- polar orthorhombic (Pca21) HfO2 with Er on 6.25% of the cation sites and compensating vacancies on 1.56% of the O sites, -2% biaxially strained (001) film, disorder represented by a single Hf30Er2O63 SQS, concerted polarization flip, polar and spacer layers exchanging roles: LDA (remark: the same calculation in r2SCAN+rVV10 missed its lab check; real films switch at far lower fields) intrinsic coercive field from the path's steepest slope (forward) 13.5 MV/cm, intrinsic coercive field from the path's steepest slope (backward) 10.8 MV/cm
- polar orthorhombic (Pca21) HfO2 with La on 6.25% of the cation sites and V on 6.25% of the cation sites, stress-free, one quasi-random Hf28La2V2O64 cell, uniform polarization reversal through the tetragonal structure: r²SCAN+rVV10 (remark: this method missed its lab check; the tetragonal structure is distorted; real films switch at far lower fields) intrinsic coercive field from the path's steepest slope (forward) 9.4 MV/cm, intrinsic coercive field from the path's steepest slope (backward) 11.3 MV/cm
- Cd-doped wurtzite ZnS with Cd on 50% of cation sites, zero stress, single Zn24Cd24S48 SQS, homogeneous polarization switching via the nonpolar h-BN-like phase: LDA (remark: the same calculation in r2SCAN+rVV10 missed its lab check; real films switch at far lower fields) intrinsic coercive field from the path's steepest slope (forward) 37.1 MV/cm, intrinsic coercive field from the path's steepest slope (backward) 36.9 MV/cm
- polar orthorhombic (Pca21) HfO2 with Sr on 3.12% of the cation sites and Nb on 6.25% of the cation sites, stress-free, one quasi-random Hf29Nb2SrO64 cell, uniform polarization reversal with oxygen crossing the cation planes, through Pbcm: r²SCAN+rVV10 (remark: this method missed its lab check; real films switch at far lower fields) intrinsic coercive field from the path's steepest slope (forward) 17.6 MV/cm, intrinsic coercive field from the path's steepest slope (backward) 18.4 MV/cm
- polar orthorhombic (Pca21) Hf0.25Zr0.75O2 with Ga on 6.25% of the cation sites and compensating vacancies on 1.56% of the O sites, unstressed, a single quasi-random Zr23Hf7Ga2O63 supercell, uniform P reversal in which polar and spacer layers trade places: PBEsol (remark: the same calculation in r2SCAN+rVV10 missed its lab check; real films switch at far lower fields) intrinsic coercive field from the path's steepest slope (forward) 6.2 MV/cm, intrinsic coercive field from the path's steepest slope (backward) 4.7 MV/cm
- polar orthorhombic (Pca21) Hf0.5Zr0.5O2 with Mg on 6.25% of the cation sites and W on 6.25% of the cation sites, stress-free, one quasi-random Hf14Zr14Mg2W2O64 cell, uniform polarization reversal with oxygen crossing the cation planes, through Pbcm: r2SCAN (remark: the same calculation in r2SCAN+rVV10 missed its lab check; real films switch at far lower fields) intrinsic coercive field from the path's steepest slope (forward) 16.6 MV/cm, intrinsic coercive field from the path's steepest slope (backward) 15.6 MV/cm
- polar orthorhombic (Pca21) HfO2 with Ca on 6.25% of the cation sites and compensating vacancies on 3.12% of the O sites, -2% biaxially strained (001) film, disorder represented by a single Hf30Ca2O62 SQS, concerted polarization flip, polar and spacer layers exchanging roles: r²SCAN+rVV10 (remark: this method missed its lab check; real films switch at far lower fields) intrinsic coercive field from the path's steepest slope (forward) 12.0 MV/cm, intrinsic coercive field from the path's steepest slope (backward) 6.2 MV/cm
- oxygen-deficient ferroelectric o-phase ZrO2 (Pca2_1), uncompensated, O-site vacancy fraction 3.12%, (001) film at +2% biaxial strain (Zr32O62 cell), uniform switching through the Pbcm phase, oxygen moving across the cation layers: r²SCAN+rVV10 (remark: this method missed its lab check; real films switch at far lower fields) intrinsic coercive field from the path's steepest slope (forward) 11.3 MV/cm, intrinsic coercive field from the path's steepest slope (backward) 11.2 MV/cm
- polar orthorhombic (Pca21) HfO2 with Lu on 6.25% of the cation sites and compensating vacancies on 1.56% of the O sites, (001) film at -2% biaxial strain, one quasi-random Hf30Lu2O63 cell, uniform polarization reversal with the polar and spacer layers swapping roles: LDA (remark: the same calculation in r2SCAN+rVV10 missed its lab check; real films switch at far lower fields) intrinsic coercive field from the path's steepest slope (forward) 13.7 MV/cm, intrinsic coercive field from the path's steepest slope (backward) 12.1 MV/cm
- wurtzite GaN with 16.7% Mg and 16.7% Si on the cation sublattice, (0001) film, -2% biaxial strain, Ga32Mg8Si8N48 SQS cell, homogeneous polarization switching via the h-BN-like structure: LDA (remark: the same calculation in r2SCAN+rVV10 missed its lab check; real films switch at far lower fields) intrinsic coercive field from the path's steepest slope (forward) 52.7 MV/cm, intrinsic coercive field from the path's steepest slope (backward) 52.6 MV/cm
- polar orthorhombic (Pca21) Hf0.5Zr0.5O2 with Sr on 3.12% of the cation sites and compensating vacancies on 1.56% of the O sites, (111) film, -1% biaxial strain, Zr16Hf15SrO63 SQS cell, homogeneous polarization switching via the tetragonal phase: PBEsol (remark: the same calculation in r2SCAN+rVV10 missed its lab check; real films switch at far lower fields) intrinsic coercive field from the path's steepest slope (forward) 10.7 MV/cm, intrinsic coercive field from the path's steepest slope (backward) 8.0 MV/cm
- polar orthorhombic HfO2 (space group Pca2_1) with 3.12% of the cations replaced by Mg and 3.12% by W, zero stress, single Hf30MgWO64 SQS, homogeneous polarization switching via Pbcm, O ions crossing the cation planes: PBEsol (remark: the same calculation in r2SCAN+rVV10 missed its lab check; real films switch at far lower fields) intrinsic coercive field from the path's steepest slope (forward) 19.2 MV/cm, intrinsic coercive field from the path's steepest slope (backward) 20.4 MV/cm
- La,Ce-codoped polar orthorhombic (Pca2_1) Hf0.5Zr0.5O2 with La on 6.25% and Ce on 3.12% of the cation sites and compensating vacancies on 1.56% of the O sites, unstressed, a single quasi-random Zr15Hf14La2CeO63 supercell, uniform P reversal in which polar and spacer layers trade places: PBEsol (remark: the same calculation in r2SCAN+rVV10 missed its lab check; real films switch at far lower fields) intrinsic coercive field from the path's steepest slope (forward) 8.8 MV/cm, intrinsic coercive field from the path's steepest slope (backward) 7.6 MV/cm
- wurtzite Al0.67Sc0.33N with 8.33% Mg and 8.33% Si on the cation sublattice, zero stress, single Al24Sc16Si4Mg4N48 SQS, homogeneous polarization switching via the nonpolar h-BN-like phase: LDA (remark: the same calculation in r2SCAN+rVV10 missed its lab check; real films switch at far lower fields) intrinsic coercive field from the path's steepest slope (forward) 7.5 MV/cm, intrinsic coercive field from the path's steepest slope (backward) 8.3 MV/cm
- polar orthorhombic (Pca21) HfO2 with Y on 6.25% of the cation sites and compensating vacancies on 1.56% of the O sites, Hf30Y2O63 SQS (one configuration), (001) film strained biaxially by -1%, collective polarization reversal, anions crossing the cation planes, Pbcm-mediated: LDA (remark: the same calculation in r2SCAN+rVV10 missed its lab check; real films switch at far lower fields) intrinsic coercive field from the path's steepest slope (forward) 21.3 MV/cm, intrinsic coercive field from the path's steepest slope (backward) 22.4 MV/cm
- polar orthorhombic (Pca21) HfO2 with N on 3.12% of the anion sites and compensating vacancies on 1.56% of the O sites, (111) film at -2% biaxial strain, Hf32O61N2 cell, uniform polarization reversal with the polar and spacer layers swapping roles: r²SCAN+rVV10 (remark: this method missed its lab check; real films switch at far lower fields) intrinsic coercive field from the path's steepest slope (forward) 12.6 MV/cm, intrinsic coercive field from the path's steepest slope (backward) 10.0 MV/cm
- polar orthorhombic (Pca21) HfO2 with Gd on 6.25% of the cation sites and compensating vacancies on 1.56% of the O sites, (001) film, 0% biaxial strain, Hf30Gd2O63 SQS cell, homogeneous polarization switching via the tetragonal phase: r²SCAN+rVV10 (remark: this method missed its lab check; real films switch at far lower fields) intrinsic coercive field from the path's steepest slope (forward) 14.8 MV/cm, intrinsic coercive field from the path's steepest slope (backward) 12.4 MV/cm
- polar orthorhombic (Pca21) HfO2 with Al on 12.5% of the cation sites and compensating vacancies on 3.12% of the O sites, Hf28Al4O62 SQS (one configuration), (001) film strained biaxially by -2%, collective polarization reversal, anions crossing the cation planes, Pbcm-mediated: PBEsol (remark: the same calculation in r2SCAN+rVV10 missed its lab check; a more distorted form of the stress-free polar phase is lower; real films switch at far lower fields) intrinsic coercive field from the path's steepest slope (forward) 17.1 MV/cm, intrinsic coercive field from the path's steepest slope (backward) 17.6 MV/cm
- wurtzite AlN with 16.7% Mg and 16.7% Zr on the cation sublattice, (0001) film, 0% biaxial strain, Al32Mg8Zr8N48 SQS cell, homogeneous polarization switching via the h-BN-like structure: PBEsol (remark: the same calculation in r2SCAN+rVV10 missed its lab check; real films switch at far lower fields) intrinsic coercive field from the path's steepest slope (forward) 21.1 MV/cm, intrinsic coercive field from the path's steepest slope (backward) 20.5 MV/cm
- polar o-Hf0.5Zr0.5O2 co-doped with cation-site Gd (12.5%) and anion-site F (6.25%), unstressed, a single quasi-random Hf14Zr14Gd4O60F4 supercell, uniform P reversal in which polar and spacer layers trade places: r²SCAN+rVV10 (remark: this method missed its lab check; real films switch at far lower fields) intrinsic coercive field from the path's steepest slope (forward) 13.8 MV/cm, intrinsic coercive field from the path's steepest slope (backward) 7.3 MV/cm
- polar orthorhombic (Pca21) Hf0.5Zr0.5O2 with Ca on 6.25% of the cation sites and compensating vacancies on 3.12% of the O sites, (111) film at +2% biaxial strain, one quasi-random Hf15Zr15Ca2O62 cell, uniform polarization reversal with oxygen crossing the cation planes, through Pbcm: r2SCAN (remark: the same calculation in r2SCAN+rVV10 missed its lab check; real films switch at far lower fields) intrinsic coercive field from the path's steepest slope (forward) 18.8 MV/cm, intrinsic coercive field from the path's steepest slope (backward) 18.3 MV/cm